Calculated properties

Al(C2H5)2F adsorbed on Al-terminated D023-ZrAl3(110) was studied in RPBE//rev-vdW-DF2 (remark: the same calculation in rev-vdW-DF2 missed its lab check on binding energies; some starts fell apart, so it may be short-lived), where its harmonic-oscillator adsorption free energy at 10 Pa, 200 °C equals 0.71 eV, its harmonic-oscillator adsorption free energy at 10 Pa, 300 °C equals 1.00 eV and its harmonic-oscillator adsorption free energy at 10 Pa, 400 °C equals 1.29 eV.

Within rev-vdW-DF2, CH4 on Al-terminated Ni2Al3(10-11) (remark: this method missed its lab check on binding energies) is found to have a harmonic-oscillator adsorption free energy at 10 Pa, 200 °C of 0.65 eV, a harmonic-oscillator adsorption free energy at 10 Pa, 300 °C of 0.79 eV and a harmonic-oscillator adsorption free energy at 10 Pa, 400 °C of 0.94 eV.

Within rev-vdW-DF2, adsorbed SiHF3 on Rh(100) (remark: this method missed its lab check on binding energies; some starts fell apart, so it may be short-lived) is found to have a harmonic-oscillator adsorption free energy at 10 Pa, 200 °C of 0.88 eV, a harmonic-oscillator adsorption free energy at 10 Pa, 300 °C of 1.10 eV and a harmonic-oscillator adsorption free energy at 10 Pa, 400 °C of 1.31 eV.

AlClF2 adsorbed on the Al/Ru-terminated RuAl(110) surface was studied in rev-vdW-DF2 (remark: this method missed its lab check on binding energies; some starts fell apart, so it may be short-lived), where its harmonic-oscillator adsorption free energy at 10 Pa, 200 °C equals -0.73 eV, its harmonic-oscillator adsorption free energy at 10 Pa, 300 °C equals -0.48 eV and its harmonic-oscillator adsorption free energy at 10 Pa, 400 °C equals -0.23 eV.

Within rev-vdW-DF2, CH3N(CH3)CH2CHCH2 on the (101) face of Al/Cu-terminated θ-CuAl2 (remark: this method missed its lab check on binding energies) is found to have a harmonic-oscillator adsorption free energy at 10 Pa, 200 °C of 0.00 eV, a harmonic-oscillator adsorption free energy at 10 Pa, 300 °C of 0.30 eV and a harmonic-oscillator adsorption free energy at 10 Pa, 400 °C of 0.60 eV.